* MnSiSb$_{2}$ (P3m1): PET-OMat-S (machine-learned potential) elastic constant C44 4.38 GPa, Poisson's ratio (Hill average) 0.411, longitudinal speed of sound in a polycrystal 3.056 km/s, transverse speed of sound in a polycrystal 1.190 km/s, elastic Debye temperature 131.0 K
* ordered Sc$_{0.5}$In$_{0.5}$N (I4$_{1}$/amd), (001) surface, film thickness 4.5 Å: PBEsol surface energy 1.08 J/m²